formula & space group & system & theory & remark & result \\
\hline
clean β-Ga$_2$O$_3$(010) slab & - & C atom (in C2H6N; bonded to 3 H and N; C-N 1.46 Å) of reacted SiH(NMe2)3 (split into C4H12N2Si (on Ga and O), H (on Ga) and C2H6N (on Ga)), coverage 0.73 × 10¹⁴ cm⁻² & PBEsol ΔSCF on r²SCAN+rVV10 geometries & not checked against measurements; the surface is metastable, as it has a lower form; other products may be lower & core-level C 1s binding-energy shift (relative to C bonded to 3 H and N in gaseous SiH(NMe2)3) -0.58 eV \\
fluorine-modified germanium (100) (starting surface: clean, p(2×2) asymmetric dimers, amount added: 7.8 atoms/nm²) & - & recoil ejection of F from the surface, 5.425 eV primary knock-on atom F in the topmost position, 1 F–Ge bond to the slab, directed along the normal toward vacuum, 1.28 nm² cell, 0 K, one simulation & r²SCAN molecular dynamics & - & magnetic moment within the F's atomic spheres (at 7.7 fs) 0.00 μB; magnetic moment within the F's atomic spheres (at 17.56 fs) 0.00 μB; magnetic moment within the F's atomic spheres (at 31.03 fs) 0.49 μB; magnetic moment within the F's atomic spheres (at 45.42 fs) 0.57 μB; magnetic moment within the F's atomic spheres (at 64.99 fs) 0.60 μB \\
NbN/Al$_{0.86}$Sc$_{0.14}$N/NbN stack in short circuit ((0001)-oriented wurtzite film, Nb-terminated (111) electrodes) & - & idealized single-domain stack with sharp interfaces, film of 8 cation planes with minority cations ordered in zigzag chains, its in-plane lattice imposed on NbN (NaCl prototype) & HSE06 band edges on the r²SCAN+rVV10 line-up & this method missed its lab check & electron barrier (interface that the polarization points away from) 1.40 eV; electron barrier (interface that the polarization points toward) 2.43 eV; hole barrier (interface that the polarization points away from) 3.50 eV; hole barrier (interface that the polarization points toward) 2.46 eV \\
4H-carborundum & - & interstitial Au (Au$_{\mathrm{i}}$), 4H, charge state 0, S = 1/2, approximately C1 symmetry & PBEsol on HSE06 geometries & this charge is never the stable one & net spin on all the Au atoms 0.01 electrons; net spin on all the C atoms 0.40 electrons; net spin on all the Si atoms 0.59 electrons \\
reaction Ta((CH3)3CN)(HN(CH3)2)(N(CH3)2)2N* → Ta((CH3)3CN)(N(CH3)2)2N* + HN(CH3)2* on N-terminated ε-TaN(10-11) & - & - & rev-vdW-DF2 & this method puts whole depositions too far uphill & reaction energy (each species adsorbed separately) -1.59 eV \\
reaction SiH3N(CH3)2* → SiH2N(CH3)2* + H* on Si-terminated tetragonal MoSi2(112) precovered with 3.6 (Cp) per nm² & - & slab area 1.65 × 10⁻¹⁴ cm² per cell & r²SCAN+rVV10//rev-vdW-DF2 & the same calculation in rev-vdW-DF2 missed its lab check on clean surfaces' barriers; the layer rearranges into a higher form than its reference, and a lower one may exist; the search may have missed a lower arrangement of the layer & activation barrier from the adsorbed reactant 1.09 eV; energy of the transition state relative to the gas-phase reactant 0.65 eV \\
wurtzite AlN & P63mc & Be on Al's site next to Li on Al's site, charge -1, spin 1, about C1 symmetry, nucleus: Al with 4 N at 1.87 to 1.91 Å, 4.58 Å from the atom with the most spin & PBEsol on HSE06 geometries & - & quadrupole coupling eQVzz/h of ²⁷Al 5.05 MHz; net spin on the atom (in its Voronoi cell) -0.001 electrons \\
Al(dmap)I2* → AlI$_2$* + dmap* on the Al-terminated NiAl(100) surface & - & dmap: 1-dimethylamino-2-propoxide & harmonic transition-state theory on optB88-vdW//rev-vdW-DF2 & the same calculation in rev-vdW-DF2 missed its lab check on barriers; an adsorbate has partly split; close to its periodic image, so may depend on the cell's size & log10 of the backward rate constant in s⁻¹ (300 °C, per site at unit coverages) 7.1 \\
thermal ALD of ZrAl3 on Al-terminated D023-ZrAl3(110) from Zr(N(CH3)2)4, then Al(CH3)3, then H2 & - & doses: 10 Pa for 2 s then 100 Pa for 10 s then 100 Pa for 10 s, with 5 s purges & a mean-field microkinetic model on rev-vdW-DF2 (worse than guessing on published processes) & this model missed its lab check; growth from the precursor alone may be false; the model has no sink for the precursor's carbon, so any that stays limits growth; saturation is unsure, as dense layers rebuild the surface; unlimited, CVD-like growth from an endless supply of gas, off the film's composition, with solid ZrC favoured; the precursor alone deposits more if its residues can form a compound & net Al growth per cycle (300 °C) 0.69 atoms/nm²; net Zr growth per cycle (300 °C) 0.39 atoms/nm² \\
bare (0001) surface of β-Si$_3$N$_4$ in a reconstructed form & - & one impact of a neutral 5 eV H atom, at normal incidence, lateral offsets 1.78 Å from N (0.8 Å down from the top) and 0.46 Å from Si (1.9 Å down from the top), surface at 0 K & PBEsol molecular dynamics & not checked against measurements; one trajectory, not a mean & greatest depth of the H (below the host's highest atom, negative above it) 0.95 Å; greatest recoil energy of any of the slab's atoms 0.23 eV \\
α-cristobalite SiO$_2$(101) surface with 4.9 single silanol groups per nm² & - & band of the O-H stretch of weakly hydrogen-bonded OH bonded to Si (the lower in wavenumber of 2 such; one mode per cell) at the reacting site before the step Al-O-H* + HfCl4 → Al-O-HfCl3* + HCl (earlier: AlMe3 monomer binds at O-H and loses Me as CH4, then H2O replaces the grafted group's Me with OH, releasing CH4 (twice)), computational cell 1.6 nm² in area & PBEsol & not checked against measurements; rough, from few k-points & infrared intensity (per cell, summed over both in-plane directions) 530 km/mol \\
2-atom Ni cluster on CH$_3$-covered Si(111) with full coverage of one CH$_3$ on each top-layer Si atom & - & most favorable lying-down configuration & r²SCAN+rVV10 & an atom lies within the surface; the lowest form lies wholly beneath the top layer; the flat form isn't level & shortest Ni-Ni distance within the cluster 2.77 Å; shortest distance to a surface Si atom 2.27 Å; net Bader charge on the cluster -0.41 e; net Hirshfeld spin moment on the cluster 0.0 μB; adhesion energy against the free cluster frozen in this shape (positive if bound) 6.76 eV \\
cubic AlGa$_7$As$_8$ & F$\bar{4}$3m, #216 & interstitial Mo (Mo$_{\mathrm{i}}$), chemically ordered alloy & DD-RSH-CAM & a lower state may be missing; this method missed its lab check on levels & zero phonon line (hole capture at charge 0) 0.91 eV \\
gaseous Pt(acac) & - & name: (acetylacetonato)platinum & G0W0@ωB97X-D3(BJ)//ωB97X-D3(BJ) & not checked against measurements & binding energy of occupied level 25 (counted from the highest, with levels of like energy grouped) 19.4 eV; binding energy of occupied level 26 (counted from the highest, with levels of like energy grouped) 22.6 eV; binding energy of occupied level 27 (counted from the highest, with levels of like energy grouped) 24.0 eV; binding energy of occupied level 28 (counted from the highest, with levels of like energy grouped) 24.7 eV; binding energy of occupied level 29 (counted from the highest, with levels of like energy grouped) 31.7 eV \\
the reaction Ir(CH2CHCH2)3* → Ir(CH2CHCH2)2(CH2CHCH)* + H* on Ir(111) & - & - & harmonic transition-state theory on RPBE//rev-vdW-DF2 & - & log10 of the backward rate constant in s⁻¹ (300 °C, per site at unit coverages) -6.1; log10 of the reaction probability per collision from the gas (300 °C) -13.0 \\
amorphous InGaZnO$_4$ surface with 6.9 OH groups per nm² & - & band of the antisymmetric Mo-O stretch of O bonded to Ga and Mo (mixed with the Ga-O stretch of O bonded to Ga and Mo; one mode per cell) at the reacting site after the step O-H* + O-MoO2Cl* → (O)2MoO2* + HCl (earlier: MoO2Cl2 binds at O-H and loses Cl as HCl), computational cell 1.2 nm² in area & PBEsol & not checked against measurements; one small patch, and a learned potential made the glass; the product may have lower forms & infrared intensity (per cell, field normal to the surface) 11 km/mol \\